Simulation summary

Calculations on an O atom (bonded to 1 In and 3 Zn; 3.34 Å from the defect) at an O vacancy with one H 3.8 Å away (charge -1; as H on metal; the missing O was bonded to 3 In and 1 Zn; the metals nearest to the vacant site are Zn at 1.8 Å, In at 1.8 Å, In at 2.2 Å, Zn at 2.9 Å and In at 3.2 Å) in amorphous oxide of In and Zn in the atomic ratio 2:1 with DFT-r2SCAN (remark: not checked against measurements; a learned potential made the glass; it may ionize in a larger cell; metals trap two of the electrons, and in HSE06 such forms are almost never as stable as charge +1; without the cell's charged background, about 0.2 eV higher per unit of positive charge; with the core hole its sign may differ) yield an initial-state contribution to the O 1s binding energy shift from the average over O atoms in the defect-free film of 0.26 eV and an initial-state ΔBE(O 1s) vs. the same atom without the defect of 0.02 eV.
Calculations on an H interstitial near the Al₂SiO₅/GaN(0001) interface (defect 3.9 Å deep in GaN from interface 1, gallium face (0001) in contact with Al₂SiO₅, attached to 1 N when its charge is +1 and 3 Ga when it is -1) with DFT-HSE06 (remark: one site in one model; a metastable level; the H stays a proton, with its electrons on the stack's own atoms; its depth differs with its charge; this method missed its lab check) yield an Et − Ev (0/-1), GaN of 2.16 eV, an energy from the 0/-1 defect transition level up to the GaN CBM of 1.05 eV, a (0/-1) charge transition level above the a-Al₂SiO₅ VBM of 2.94 eV and a depth of the (0/-1) defect level below the conduction band edge of amorphous Al₂SiO₅ of 2.77 eV.
With DFT-HSE06, we obtain for interstitial In near the interface of amorphous Al2O3 on amorphous InGa3Zn2O8 (4.9 Å into the amorphous Al2O3 from interface 2, bonded to 5 O at charge +3, bonded to 2 O at charge +1, Fermi level at the VBM of amorphous InGa3Zn2O8, against tetragonal In) (remark: one site in one model; includes a wider rearrangement of the stack; the defect moves or rebonds away from this site; a hybrid's energy for a metal is a doubtful reference; not checked against measurements) an E_form(q = +3) of -7.22 eV, an E_form(q = +2) of -4.04 eV and an E_form(q = +1) of -1.11 eV.
With DFT-r2SCAN, we obtain for a Ga atom (bonded to 4 O; 3.24 Å from the defect) at an O vacancy holding one H (charge +1; as H on metal; the missing O was bonded to 3 Ga; nearest metals Ga at 1.9 Å, Ga at 2.2 Å, Ga at 2.2 Å, Ga at 3.2 Å and Ga at 3.4 Å) in Ga₂O₃ (amorphous) (remark: such values missed their lab check; a learned potential made the glass; the sign means little, as η is near 1) a C_Q(⁷¹Ga) of -3.8 MHz and an electric-field-gradient (EFG) asymmetry η of 0.97.